DFT results

| compound | case | method | remark | lattice thermal conductivity at 300 K with a boundary scattering length of 20 nm [W m-1 K-1] | lattice thermal conductivity at 300 K with a boundary scattering length of 100 nm [W m-1 K-1] | lattice thermal conductivity at 300 K with a boundary scattering length of 1000 nm [W m-1 K-1] |
|---|---|---|---|---|---|---|
| beta-SiC | chromium replacing silicon (Cr_Si), charge state +2, free-carrier scattering neglected, defect concentration 1 × 10²⁰ cm⁻³ | PBEsol (partly with r2SCAN force constants) + T-matrix and Boltzmann transport | the same calculation in r2SCAN missed its lab check on dopants that give free carriers; the defect's scattering is probably a little low; may not be converged in the phonon mesh; from a small supercell, whose images affect the defect strongly | 29.0 | 64.6 | 126 |